DFT results

Crystal	Space group	Case	Functional	Remark	Result	observed
MnAgAl2	P4/mmm	(110) surface, 3.9 Å film	DFT (LDA)	-	spin polarisation near the Fermi level -41.08 %; largest spin moment on one atom 3.373 μB	-
MnAu2Ag6	C2/m	(001) surface, 18.1 Å film	DFT-r2SCAN	-	spin polarisation near the Fermi level -17.31 %; largest spin moment on one atom 4.427 μB	-
NbCo2	Fd-3m	Fe substituting for Nb, 1 in 8	HISS	-	spin polarisation near the Fermi level 23.46 %; largest spin moment on one atom 2.991 μB	-
SrPdMnGe2	I-4m2	neutral manganese antisite on the palladium site (Mn_Pd), 25-site supercell	DFT-PBEsol	doubtful: the cells may be in different spin or electronic states, so their differences needn't come from the stated change	spin polarisation near the Fermi level 9.70 %; net spin moment of the cell 12.48 μB	-
La3Zn2	I4/mmm	gadolinium on the lanthanum site (Gd_La) (13-fold site), substitution level 1/15	DFT-r2SCAN	-	spin polarisation near the Fermi level 2.79 %; net spin moment of the cell 7.253 μB; largest spin moment on one atom 7.582 μB	-
YbNiSb	F-43m	neutral Yb-on-Ni antisite, 24-atom cell	DFT-PBEsol	-	spin polarisation near the Fermi level -15.59 %; largest spin moment on one atom 0.222 μB	-
NaCl-type scandium monosulphide	-	chromium on the scandium site (Cr_Sc), substitution level 1/16	DFT-PBEsol	-	spin polarisation near the Fermi level 5.43 %	-
Fe4NiAl5	P4/mmm	(110) surface, 6.1 Å film	DFT-PBEsol	doubtful	spin polarisation near the Fermi level -55.21 %	-
Mn2Fe3Ni5	P2/m	-	vdW-DF	-	spin polarisation near the Fermi level 13.30 %; largest spin moment on one atom 2.481 μB	-
AgSnCrSe3	Cmcm	-	DFT-r2SCAN	doubtful: differences from other cells or methods may come from unequal k-meshes, smearings or other settings	spin polarisation near the Fermi level 66.37 %	-
LaSnO	-	(100) film, about 10 Å thick (on the ordered crystal's own axes), with Gd for the outermost La	PBEsol+U	-	spin polarisation near the Fermi level -0.28 %; largest spin moment on one atom 6.892 μB	-
Sc2RuSn	-	slab model of the (110) surface, ~9 Å thick, indexed on the ordered crystal's axes, outermost Ru replaced by Fe	DFT-HSE06	-	spin polarisation near the Fermi level -7.42 %; largest spin moment on one atom 2.805 μB	-
PVS4	P-1	neutral vacant vanadium site (Va_V), 36-site supercell	N12	doubtful: the cells may be in different spin or electronic states, so their differences needn't come from the stated change	spin polarisation near the Fermi level -3.72 %; net spin moment of the cell 0.558 μB; largest spin moment on one atom 0.393 μB	-
CoPtNi2 (100) surface	I-4m2	3.6-Å-thick slab	DFT-r2SCAN	-	spin polarisation near the Fermi level -66.34 %; largest spin moment on one atom 2.206 μB	-
Fr2MoCl6	Fm-3m	neutral vacant francium site (Va_Fr), 36-site supercell	r²SCAN+D3(BJ)	-	spin polarisation near the Fermi level 99.98 %; net spin moment of the cell 7 μB; largest spin moment on one atom 1.325 μB	-
Sr2NiZn2P3	P6_3/mmc	gold on the zinc site (Au_Zn), substitution level 1/12	DFT-r2SCAN	doubtful	spin polarisation near the Fermi level -22.51 %; largest spin moment on one atom 0.287 μB	-
FePt2 (001) surface	I4_1/amd	5.7-Å-thick slab	DFT (LDA)	doubtful	spin polarisation near the Fermi level -38.13 %	-
Mn4Co3Ni (110) surface	P4/mmm	8.0-Å-thick slab	DFT-HSE06	doubtful	spin polarisation near the Fermi level -0.42 %	-
Mn2FePtNi2	P4mm	(110) surface, 5.8 Å film	DFT-r2SCAN	doubtful	spin polarisation near the Fermi level -38.83 %	-
γ2-Mn5Al8	R3m	Li substituting for Al (next to 7 Al and 5 Mn), 1 in 16	DFT-PBEsol	doubtful: the cells may be in different spin or electronic states, so their differences needn't come from the stated change	spin polarisation near the Fermi level -16.71 %; net spin moment of the cell 4.304 μB; largest spin moment on one atom 1.364 μB	-
LiIrF6	R-3	magnesium on the lithium site (Mg_Li), substitution level 1/4	MS0	-	spin polarisation near the Fermi level -94.33 %; net spin moment of the cell 7 μB; largest spin moment on one atom 1.276 μB	-
double perovskite Cs2NaErCl6	-	lanthanum on the erbium site (La_Er), substitution level 1/4	SOGGA	-	spin polarisation near the Fermi level -99.12 %; net spin moment of the cell 9 μB; largest spin moment on one atom 2.822 μB	-
MnCu3Al6 (11-20) surface	P3m1	4.1-Å-thick slab	DFT-HSE06	-	spin polarisation near the Fermi level -11.05 %; largest spin moment on one atom 4.239 μB	-
MgCe	Pm-3m	-	DFT-PBEsol	doubtful	spin polarisation near the Fermi level 64.78 %; largest spin moment on one atom 0.441 μB	ordered moment 1.85 μB (CsCl type, for Ce, 4.2 K)